In experiments on InGaO3 (β-Ga2O3 type, C2/m), the band gap is 3.3 eV (approximate). With HSE06, we obtain for hexagonal InGaO3 (P63/mmc) a calculated band gap of 3.30 eV.

With N12, we obtain for YCrPt$_{6}$ (P4/mmm) (remark: doubtful: it includes the strain energy of another functional's geometry) an energy of formation of -0.54 eV per atom.